| compound | symmetry | case | theory | remark | result |
|---|---|---|---|---|---|
| (100)-oriented tetragonal Cd1 F6 K2 Na1 surface | I4/m | t_film = 6.0 Å | HSE06 hybrid DFT | doubtful: the average over energy may be far from the value at the Fermi level itself, and can even change the other way | density of states within about 0.2 eV of the Fermi energy 0.854 states/eV per atom |
| (111)-oriented cubic ordered W0.5Mo0.5 surface | Fd-3m | t_film = 7.3 Å | r2SCAN+SOC | - | density of states within about 0.2 eV of the Fermi energy 0.815 states/eV per atom |
| (110)-oriented monoclinic Ge1 Pt5 surface | C2/m | t_film = 4.5 Å | r2SCAN meta-GGA | - | density of states within about 0.2 eV of the Fermi energy 1.095 states/eV per atom |
| (110)-oriented cubic Al1 Co3 surface | Fm-3m | t_film = 5.9 Å | GGA-PBEsol | - | density of states within about 0.2 eV of the Fermi energy 1.248 states/eV per atom; spin polarization near E_F -66.36 %; maximum site-projected spin moment 1.852 μB |
| (100)-oriented tetragonal Ca1 Ru1 Sn1 surface | P4/nmm | t_film = 6.8 Å | r2SCAN meta-GGA | - | density of states within about 0.2 eV of the Fermi energy 0.683 states/eV per atom |
| (010)-oriented monoclinic Ag1 Ca2 Cu2 surface | C2/c | t_film = 8.4 Å | DFT-LDA | - | density of states within about 0.2 eV of the Fermi energy 0.518 states/eV per atom |
| VMo2 | I4/mmm | (001) surface, 9.2 Å film | rev-vdW-DF2 | - | density of states within about 0.2 eV of the Fermi energy 1.630 states/eV per atom |
| (11-20)-oriented rhombohedral Ca1 Sc1 Se2 surface | R-3m | t_film = 5.9 Å | DFT-LDA | - | density of states within about 0.2 eV of the Fermi energy 0.620 states/eV per atom |
| orthorhombic Ir1 O3 Sr2 | Immm | - | HSEsol | - | density of states within about 0.2 eV of the Fermi energy 0.221 states/eV per atom |
| Ta3Mo4 | R-3m | (10-11) surface, 11.4 Å film | r2SCAN+SOC | - | density of states within about 0.2 eV of the Fermi energy 0.722 states/eV per atom |
| (100)-oriented tetragonal C2 Mn2 Sr1 surface | I4/mmm | t_film = 3.5 Å | optPBE-vdW | - | density of states within about 0.2 eV of the Fermi energy 0.504 states/eV per atom; spin polarization near E_F 7.51 %; maximum site-projected spin moment 1.293 μB |
| tetragonal Al2 Co5 Ti3 | P4/mmm | - | r2SCAN+rVV10 | - | density of states within about 0.2 eV of the Fermi energy 0.352 states/eV per atom; spin polarization near E_F 78.90 %; maximum site-projected spin moment 1.340 μB |
| Hf2Sn | - | (001) film, about 14 Å thick | TM | - | density of states within about 0.2 eV of the Fermi energy 1.168 states/eV per atom |
| (001)-oriented orthorhombic O3 V1 Zn1 surface | Pnma | t_film = 5.0 Å | GGA-PBEsol | - | density of states within about 0.2 eV of the Fermi energy 0.384 states/eV per atom; spin polarization near E_F 99.68 %; maximum site-projected spin moment 0.741 μB |
| Au1 Pd1 Sb2 | - | (10-10) film, ca. 15 Å thick, outermost antimony exchanged for bismuth | TASK | - | density of states within about 0.2 eV of the Fermi energy 0.416 states/eV per atom |
| (100)-oriented monoclinic Al1 Fe1 Ni4 surface | C2/m | t_film = 11.4 Å | r2SCAN meta-GGA | - | density of states within about 0.2 eV of the Fermi energy 0.713 states/eV per atom; spin polarization near E_F -51.22 %; maximum site-projected spin moment 3.006 μB |
| O3-sodium titanium disulfide | - | - | HISS | - | density of states within about 0.2 eV of the Fermi energy 0.521 states/eV per atom; mean Fermi velocity ⟨v_F⟩ 4.068 10⁵ m/s |
| C1 Y3 | - | (11-20) film, ca. 7 Å thick, outermost yttrium exchanged for scandium | HISS+SOC | - | density of states within about 0.2 eV of the Fermi energy 0.525 states/eV per atom |
| (110)-oriented tetragonal Al4 Ir2 Ni1 Ru1 surface | P4mm | t_film = 4.2 Å | BLYP | - | density of states within about 0.2 eV of the Fermi energy 0.793 states/eV per atom |
| (10-10)-oriented trigonal Cr1 Mo2 N4 Ru1 surface | P-3m1 | t_film = 12.2 Å | GGA-PBEsol | doubtful | density of states within about 0.2 eV of the Fermi energy 0.680 states/eV per atom; spin polarization near E_F 3.45 %; maximum site-projected spin moment 1.414 μB |
| Ti3WRu4 | R-3m | (11-20) surface, 6.5 Å film | HSE12s | - | density of states within about 0.2 eV of the Fermi energy 0.572 states/eV per atom |
| Sc2AlSi2 | P4/mbm | (100) surface, 13.1 Å film | HSE06 hybrid DFT | - | density of states within about 0.2 eV of the Fermi energy 0.350 states/eV per atom |
| (110)-oriented tetragonal Al1 Au1 Ti1 surface | I4mm | t_film = 8.3 Å | AM05 | - | density of states within about 0.2 eV of the Fermi energy 0.939 states/eV per atom |
| (111)-oriented cubic Ga6 La2 Ni1 surface | Fm-3m | t_film = 10.2 Å | GGA-PBEsol | - | density of states within about 0.2 eV of the Fermi energy 0.590 states/eV per atom |